Simulation summary

We ran r²SCAN+rVV10 on a (0001)-oriented surface of Y2PTe (P63/mmc, #194) (terminated by half a layer of Te, with Y beneath) and found that its surface energy is 1.27 J/m2.
We ran r²SCAN+U on the (001) surface of SrVO3 (P21/m) (ending in O over Sr) and found that its surface energy is 0.46 J/m2.
When the (110) surface of LaNi4Rh (Cmmm) (ending in half a plane of LaNi over Ni) is calculated with DFT-r2SCAN, the surface energy is 1.93 J/m2.
We ran DFT-r2SCAN on the (001) surface of Sr2P2O7 (Pnma) (ending in SrO2 over P) and found that its surface energy is 1.00 J/m2.
When a (110)-oriented surface of HfTaC2 (P4/mmm, #123) (HfTaC2-terminated, with HfTaC2 beneath) is calculated with DFT-r2SCAN, the surface energy is 1.65 J/m2.
We ran DFT-r2SCAN on a (001)-oriented surface of Y5Ir2 (C2/c, #15) (YIr-terminated, with Y beneath) and found that its surface energy is 1.26 J/m2.
When a (10-1)-oriented surface of Sr3WO6 (P21/c, #14) (O-terminated, with O, O and Sr beneath) is calculated with DFT-r2SCAN, the surface energy is 1.00 J/m2.
When the (10-10) surface of ZnS (P63mc) (ending in Zn5S5 over Zn6S6) is calculated with DFT-r2SCAN, the surface energy is 0.86 J/m2.
When a (100)-oriented surface of sillimanite (Al2SiO5) (terminated by 2 O, with AlSi beneath) is calculated with DFT-r2SCAN, the surface energy is 0.77 J/m2.
We ran DFT-r2SCAN on the (111) surface of GaTaO4 (C2/m) (ending in O over TaO and Ga) and found that its surface energy is 0.67 J/m2.
We ran r²SCAN+U on a (001)-oriented surface of NiSeO3 (Pnma, #62) (O-terminated, with 2 O beneath) and found that its surface energy is 0.41 J/m2.
When the (100) surface of Sr2SnO4 (P42/ncm) (ending in half a plane of O over O) is calculated with DFT-r2SCAN, the surface energy is 1.09 J/m2.